alpha-Al2O3 [R-3c], N on O's site, charge -1, C2 symmetry
functional: PBEsol at r2SCAN's lattice
average N–Al bond length over 4 bonds to the defect N: 1.854 Å